compound, system, method, remark, result
Ti(cyclo[CCHCHCHCH])Cl3 adsorbed on Si/Ti-terminated Ti5Si3(0001), -, rev-vdW-DF2, a bond is so stretched that an adsorbate may be little more than its pieces; the program warned about an electronic state, length of the longest C-C bond within the adsorbed species 1.49 Å; maximum Ti–Cl bond distance in the adsorbate 2.48 Å
Ti(C2H5)CpCl2 adsorbed on Al-terminated Al3Ti(110), -, rev-vdW-DF2, a bond is so stretched that an adsorbate may be little more than its pieces, length of the longest C-C bond within the adsorbed species 1.53 Å; maximum Ti–Cl bond distance in the adsorbate 2.42 Å
Ru(CH3C(O)CC(CH3)O)(acac)(CO)2 adsorbed on Ru/Si-terminated CsCl-type RuSi(110), acac: acetylacetonate, rev-vdW-DF2, -, length of the longest C-C bond within the adsorbed species 1.51 Å; maximum C–O bond distance in the adsorbate 1.32 Å; maximum Ru–O bond distance in the adsorbate 2.24 Å; maximum Ru–C bond distance in the adsorbate 2.03 Å
Ti(N(CH3)2)2Cp adsorbed on Si-terminated TiSi(210) (axes b < c < a), -, rev-vdW-DF2, -, length of the longest C-C bond within the adsorbed species 1.42 Å
MoCp2(NH) adsorbed on Mo/N-terminated β-Mo2N(001), -, rev-vdW-DF2, "the program warned about an electronic state; some starts fell apart, so it may be short-lived", length of the longest C-C bond within the adsorbed species 1.51 Å; maximum C–H bond distance in the adsorbate 1.15 Å; intramolecular Mo–N bond length of the adsorbed species 1.90 Å
Co(acac)2 adsorbed on Al/Co-terminated CoAl(110) precovered with 5.0 CH3 per nm², "1.6 nm² cell, acac: acetylacetonate", rev-vdW-DF2, -, length of the longest C-C bond within the adsorbed species 1.50 Å; intramolecular Co–O bond length of the adsorbed species 1.84 Å; intramolecular C–O bond length of the adsorbed species 1.29 Å
Ti(N(CH3)2)3Cp(NH) adsorbed on N/Ti-terminated TiN(100), -, rev-vdW-DF2, -, length of the longest C-C bond within the adsorbed species 1.42 Å
AlH2Cp adsorbed on Al/Sc-terminated Al3Sc(111), -, rev-vdW-DF2, "some starts fell apart, so it may be short-lived", length of the longest C-C bond within the adsorbed species 1.46 Å; maximum Al–H bond distance in the adsorbate 1.74 Å